Q: What does WC give for a neutral missing nickel atom in Ni3RuSi8 (space group Pm-3m) (24-atom supercell)?
A: The density of states within about 0.4 eV of the Fermi level is 0.251 states/eV per atom.

Q: What does DFT-LDA give for SrNbO3 (space group R-3m)?
A: The density of states within about 0.4 eV of the Fermi level is 0.231 states/eV per atom.

Task: estimate the r²SCAN result for TiRe2 (space group P63/mmc).
Answer: density of states within about 0.4 eV of the Fermi level 1.024 states/eV per atom

Q: What does rSCAN give for CaTaFe4 (space group F-43m)?
A: The density of states within about 0.4 eV of the Fermi level is 0.491 states/eV per atom, the spin polarisation near the Fermi level is -13.56 % and the largest spin moment on one atom is 2.262 μB.

Task: estimate the GGA-PBE result for a neutral rhodium interstitial in rhodium (27-atom supercell).
Answer: density of states within about 0.4 eV of the Fermi level 1.370 states/eV per atom

Task: estimate the r²SCAN result for CdPd15Si8 (space group Cm).
Answer: density of states within about 0.4 eV of the Fermi level 0.227 states/eV per atom

Q: What does GGA-PBEsol give for Mn3NiTi2O8 (space group R-3m) (remark: not the ground state)?
A: The density of states within about 0.4 eV of the Fermi level is 0.403 states/eV per atom, the spin polarisation near the Fermi level is 14.26 %, the largest spin moment on one atom is 4.263 μB and the energy of mixing from Ni2TiO4 and Mn2TiO4 in the Fd-3m structure is -2 meV/atom.

Task: estimate the GGA-PBE result for a neutral missing nickel atom in B20 nickel monosilicide (space group P213) (32-atom supercell).
Answer: density of states within about 0.4 eV of the Fermi level 0.404 states/eV per atom

Task: estimate the optB86b-vdW result for a neutral missing carbon atom in Ti4CN3 (space group R-3m) (32-atom supercell).
Answer: density of states within about 0.4 eV of the Fermi level 0.403 states/eV per atom

Task: estimate the GGA-PBE result for TiVGe2Si2 (space group F222).
Answer: density of states within about 0.4 eV of the Fermi level 0.409 states/eV per atom

Task: estimate the MS2 result for barium replacing cesium in CsHg2 (space group Fd-3m) (1-in-8 replacement) (remark: doubtful).
Answer: density of states within about 0.4 eV of the Fermi level 0.718 states/eV per atom

Task: estimate the PBE+D3(BJ) result for TaMoSe4 (space group P-6m2).
Answer: density of states within about 0.4 eV of the Fermi level 0.366 states/eV per atom

Q: What does r²SCAN give for a neutral Ru vacancy in RuIn2 (space group Fddd) (24-atom cell)?
A: The density of states within about 0.4 eV of the Fermi level is 0.276 states/eV per atom.

Q: What does GGA-PBE give for a neutral missing tin atom in A15 Zr3Sn (space group Pm-3n) (32-atom supercell)?
A: The density of states within about 0.4 eV of the Fermi level is 1.256 states/eV per atom.

Q: What does GGA-PBE give for B2 ScAg (space group Pm-3m)?
A: The density of states within about 0.4 eV of the Fermi level is 1.014 states/eV per atom.

Q: What does WC give for InMo (space group Pm-3m)?
A: The density of states within about 0.4 eV of the Fermi level is 1.180 states/eV per atom, the Drude plasma energy (mean over directions) is 6.055 eV and the resistivity times mean free path, ρλ (mean over directions) is 7.320 10⁻¹⁶ Ω m².